WC-type hafnium monosulfide by DFT-r2SCAN → average Bader charge of Hf 1.43 e, average Bader charge of S -1.43 e
KSr₂PuBr₈ in P2/m, monoclinic by r²SCAN+U → average Bader charge of K 0.85 e, average Bader charge of Sr 1.61 e, average Bader charge of Pu 1.98 e, average Bader charge of Br -0.76 e
Ti₄In₂C in I4₁/amd, tetragonal by DFT-r2SCAN → average Bader charge of Ti 1.19 e, average Bader charge of In -1.22 e, average Bader charge of C -2.30 e
K₂Na₃LiI₆ in C2/m, monoclinic by r²SCAN+rVV10 → average Bader charge of K 0.81 e, average Bader charge of Na 0.87 e, average Bader charge of Li 0.93 e, average Bader charge of I -0.86 e
NdCuAl in P6̄2m, hexagonal by DFT-r2SCAN → average Bader charge of Nd 1.32 e, average Bader charge of Cu -1.46 e, average Bader charge of Al 0.14 e
sodium hexafluoroplumbate(IV) (Na₂PbF₆) in P4₂/mnm, tetragonal by DFT-r2SCAN → average Bader charge of Na 0.91 e, average Bader charge of Pb 2.51 e, average Bader charge of F -0.72 e
BaRhZnIn in R3m by DFT-r2SCAN → average Bader charge of Ba 1.20 e, average Bader charge of Rh -1.09 e, average Bader charge of Zn -0.01 e, average Bader charge of In -0.11 e
Ca₂YZn in P4mm, tetragonal by DFT-r2SCAN → average Bader charge of Ca 1.00 e, average Bader charge of Y 0.20 e, average Bader charge of Zn -2.20 e